Compound, Space group, Case, Functional, Theoretical bandgap [eV]
orthorhombic AlVO4, Cmcm, -, evGW0@r2SCAN, 6.1
HfWGe2Si2, P4mm, -, HSE, 0.0
trigonal Ta4NbVC3, P3m1, -, HISS, 0.0
tetragonal Cu2IrGa, P4/mmm, -, GGA-PBEsol, 0.0
trigonal ZrPt2S2Te4, P3m1, external pressure of 1.5 GPa, HSE, 0.0
tetragonal GaAl2P2As, I-4m2, "uniaxial [110] strain of +4.5%, laterally clamped", M08-HX, 4.0
tetragonal Sr2Li3Al4Si, P-4m2, -, r²SCAN, 0.0
tetragonal HfBi2, P4/nmm, -, HSE, 0.0
orthorhombic BeZn2S2Te, Imm2, -, HSE, 2.3
rhombohedral AgAl4, R-3m, at the lattice parameters of CoAl4, HISS, 0.0
tetragonal La3ZnIn2, P4/mmm, "+2.25% biaxial strain in (001), no Poisson relaxation", HSE, 0.0
SrYIr4, F-43m, -, HSE, 0.0
trigonal TlGa3Al2As6, P3m1, at the lattice parameters of TlGa3Al2P6, HSE, 0.9
rhombohedral K2Na2HgAs2, R-3m, -, GW (G0W0@HSE06), 1.8
trigonal TiNi2Al3, P-3m1, -, HSE03, 0.0
orthorhombic In2Al2P3As, Amm2, at the lattice parameters of In2Al2P3Sb, HISS, 2.2